Computed values

polar orthorhombic (Pca21) HfO2 with Lu on 6.25% of the cation sites and Nb on 6.25% of the cation sites, stress-free, one quasi-random Hf28Lu2Nb2O64 cell by DFT (LDA) (remark: not checked against measurements) -> ⟨ε∞⟩ 5.27
Ga,F-codoped polar orthorhombic ZrO2 (Pca2₁) with Ga on 3.12% of cation sites and F on 1.56% of anion sites, stress-free, one quasi-random Zr31GaO63F cell by DFT-r2SCAN (remark: not checked against measurements) -> ⟨ε∞⟩ 4.98
Pca2₁ ZrO2 with 12.5% Nd on cation sites, compensated by vacancies on 3.12% of O sites, stress-free, one quasi-random Zr28Nd4O62 cell by DFT-r2SCAN (remark: not checked against measurements; the polar phase is strongly distorted) -> ⟨ε∞⟩ 4.91
Ti-doped monoclinic HfO2 (P21/c) with 6.25% of cation sites substituted, stress-free, one quasi-random Hf30Ti2O64 cell by DFT-r2SCAN (remark: not checked against measurements) -> ⟨ε∞⟩ 4.67
undoped tetragonal Hf0.5Zr0.5O2 (P42/nmc) with charge-uncompensated vacancies on 3.12% of O sites, clamped to the polar phase's (111) plane at +2% biaxial strain, in its own lowest orientation, one quasi-random Hf16Zr16O62 cell by r2SCAN+rVV10 (remark: not checked against measurements; the tetragonal cell is distorted, and is tetragonal only on average) -> ⟨ε∞⟩ 5.28
tetragonal (P42/nmc) Hf0.5Zr0.5O2 with La on 12.5% of the cation sites and Nb on 12.5% of the cation sites, stress-free, one quasi-random Hf12Zr12La4Nb4O64 cell by DFT (LDA) (remark: not checked against measurements; the tetragonal cell is distorted, and is tetragonal only on average) -> ⟨ε∞⟩ 5.50
Pca2₁ HfO2 with 18.8% Fe on cation sites, compensated by vacancies on 4.69% of O sites, stress-free, one quasi-random Hf26Fe6O61 cell by DFT-PBEsol (remark: not checked against measurements; the gap is narrow, which makes responses unsure) -> ⟨ε∞⟩ 5.66
Pca2₁ HfO2 with 3.12% Co on cation sites, compensated by vacancies on 1.56% of O sites, stress-free, one quasi-random Hf31CoO63 cell by DFT-HSE06 (remark: not checked against measurements) -> ⟨ε∞⟩ 4.39
tetragonal (P42/nmc) Hf0.5Zr0.5O2:Mg with Mg at a cation-site fraction of 6.25% and compensating V_O at an O-site fraction of 3.12%, clamped to the polar phase's (001) plane at 0% biaxial strain, in its own lowest orientation, one quasi-random Hf15Zr15Mg2O62 cell by DFT-r2SCAN (remark: not checked against measurements; the tetragonal cell is distorted, and is tetragonal only on average) -> ⟨ε∞⟩ 4.74
HfO2, tetragonal, S.G. P42/nmc, cation sites 6.25% Y and 6.25% Ta, stress-free, one quasi-random Hf28Y2Ta2O64 cell by DFT-r2SCAN (remark: not checked against measurements; the tetragonal cell is distorted, and is tetragonal only on average) -> ⟨ε∞⟩ 4.73
ZrO2:K (6.25 cat%) in the monoclinic P21/c phase with compensating V_O on 4.69% of sites, stress-free, one quasi-random Zr30K2O61 cell by DFT (LDA) (remark: not checked against measurements) -> ⟨ε∞⟩ 5.12
tetragonal (P42/nmc) HfO2 with Mg on 3.12% of the cation sites and compensating vacancies on 1.56% of the O sites, clamped to the polar phase's (001) plane at -1% biaxial strain, in its own lowest orientation, one quasi-random Hf31MgO63 cell by DFT-PBEsol (remark: not checked against measurements; the tetragonal cell is distorted, and is tetragonal only on average) -> ⟨ε∞⟩ 5.06
monoclinic (P21/c) HfO2 with Ni on 3.12% of the cation sites and compensating vacancies on 1.56% of the O sites, stress-free, one quasi-random Hf31NiO63 cell by DFT (LDA) (remark: not checked against measurements; the gap is narrow, which makes responses unsure) -> ⟨ε∞⟩ 5.03
tetragonal (P42/nmc) Hf0.5Zr0.5O2 doped with Ge on 3.12% of the cation sites, plus uncompensated vacancies on 1.56% of the O sites, stress-free, one quasi-random Zr16Hf15GeO63 cell by DFT-HSE06 (remark: not checked against measurements; the tetragonal cell is distorted, and is tetragonal only on average) -> ⟨ε∞⟩ 4.62
polar orthorhombic (Pca2_1) Hf0.5Zr0.5O2, Gd on 6.25% of cation sites, Ce on 3.12% of cation sites, compensating O vacancies on 1.56% of O sites, stress-free, one quasi-random Zr15Hf14Gd2CeO63 cell by DFT-HSE06 (remark: not checked against measurements) -> ⟨ε∞⟩ 4.53
tetragonal (P42/nmc) HfO2 with La on 12.5% of the cation sites and Ta on 12.5% of the cation sites, stress-free, one quasi-random Hf24La4Ta4O64 cell by r2SCAN+rVV10 (remark: not checked against measurements; the tetragonal cell is distorted, and is tetragonal only on average) -> ⟨ε∞⟩ 4.79
Sn-doped monoclinic ZrO2 (P21/c) with 6.25% of cation sites substituted, stress-free, one quasi-random Zr30Sn2O64 cell by DFT-PBEsol (remark: not checked against measurements) -> ⟨ε∞⟩ 5.29
ZrO2:Yb (18.8 cat%) in the monoclinic P21/c phase with compensating V_O on 4.69% of sites, stress-free, one quasi-random Zr26Yb6O61 cell by DFT (LDA) (remark: not checked against measurements; the monoclinic phase is strongly distorted) -> ⟨ε∞⟩ 5.03
Ti-doped monoclinic Hf0.5Zr0.5O2 (P21/c) with 18.8% of cation sites substituted, stress-free, one quasi-random Hf13Zr13Ti6O64 cell by DFT-HSE06 (remark: not checked against measurements) -> ⟨ε∞⟩ 4.61
Hf0.5Zr0.5O2:Sm (12.5 cat%) in the monoclinic P21/c phase with compensating V_O on 3.12% of sites, stress-free, one quasi-random Hf14Zr14Sm4O62 cell by DFT-r2SCAN (remark: not checked against measurements) -> ⟨ε∞⟩ 4.60
tetragonal (P42/nmc) Hf0.5Zr0.5O2:Zn with Zn at a cation-site fraction of 3.12% and compensating V_O at an O-site fraction of 1.56%, clamped to the polar phase's (111) plane at 0% biaxial strain, in its own lowest orientation, one quasi-random Zr16Hf15ZnO63 cell by r2SCAN+rVV10 (remark: not checked against measurements) -> ⟨ε∞⟩ 4.88
monoclinic (P21/c) Hf0.5Zr0.5O2 with La on 12.5% and Ge on 6.25% of cation sites and compensating vacancies on 3.12% of O sites, stress-free, one quasi-random Hf13Zr13La4Ge2O62 cell by DFT-HSE06 (remark: not checked against measurements) -> ⟨ε∞⟩ 4.33
tetragonal (P42/nmc) Hf0.5Zr0.5O2:Ca with Ca at a cation-site fraction of 3.12% and compensating V_O at an O-site fraction of 1.56%, clamped to the polar phase's (001) plane at 0% biaxial strain, in its own lowest orientation, one quasi-random Zr16Hf15CaO63 cell by r2SCAN+rVV10 (remark: not checked against measurements) -> ⟨ε∞⟩ 4.86
Pca2₁ Hf0.5Zr0.5O2 with 6.25% Be on cation sites, compensated by vacancies on 3.12% of O sites, stress-free, one quasi-random Hf15Zr15Be2O62 cell by DFT-r2SCAN (remark: not checked against measurements) -> ⟨ε∞⟩ 4.69
t-phase (P42/nmc) HfO2 with P dopants on 12.5% and compensating vacancies on 3.12% of the cation sublattice, stress-free, one quasi-random Hf27P4O64 cell by DFT (LDA) (remark: not checked against measurements; the tetragonal cell is distorted, and is tetragonal only on average) -> ⟨ε∞⟩ 4.79
tetragonal (P42/nmc) ZrO2 with La on 12.5% of the cation sites, Ce on 6.25% of the cation sites and compensating vacancies on 3.12% of the O sites, stress-free, one quasi-random Zr26La4Ce2O62 cell by DFT (LDA) (remark: not checked against measurements; the tetragonal cell is distorted, and is tetragonal only on average) -> ⟨ε∞⟩ 5.61
monoclinic (P21/c) Hf0.5Zr0.5O2 with Cr on 12.5% of the cation sites and compensating vacancies on 3.12% of the O sites, stress-free, one quasi-random Hf14Zr14Cr4O62 cell by r2SCAN+rVV10 (remark: not checked against measurements) -> ⟨ε∞⟩ 4.83
tetragonal (P42/nmc) Hf0.5Zr0.5O2 with Y on 12.5% of the cation sites, Ti on 6.25% of the cation sites and compensating vacancies on 3.12% of the O sites, stress-free, one quasi-random Hf13Zr13Y4Ti2O62 cell by DFT-r2SCAN (remark: not checked against measurements; the tetragonal cell is distorted, and is tetragonal only on average) -> ⟨ε∞⟩ 4.78
polar orthorhombic (Pca21) ZrO2 with Ge on 9.38% of the cation sites, stress-free, one quasi-random Zr29Ge3O64 cell by DFT-HSE06 (remark: not checked against measurements; the polar phase is strongly distorted) -> ⟨ε∞⟩ 4.60
ZrO2, tetragonal, S.G. P42/nmc, cation sites 6.25% Y and 6.25% Nb, clamped to the polar phase's (001) plane at 0% biaxial strain, in its own lowest orientation, one quasi-random Zr28Y2Nb2O64 cell by DFT-PBEsol (remark: not checked against measurements) -> ⟨ε∞⟩ 5.55
t-phase ZrO2 (space group P42/nmc) with 6.25 cation% Si, clamped to the polar phase's (111) plane at 0% biaxial strain, in its own lowest orientation, one quasi-random Zr30Si2O64 cell by r2SCAN+rVV10 (remark: not checked against measurements) -> ⟨ε∞⟩ 4.96
tetragonal P42/nmc phase of ZrO2 with 6.25% of its cations replaced by Y, one adjacent cation plane after another along the c axis of the polar phase, and 1.56% of its O atoms removed for charge neutrality, stress-free, Zr30Y2O63 cell by DFT-HSE06 -> ⟨ε∞⟩ 4.67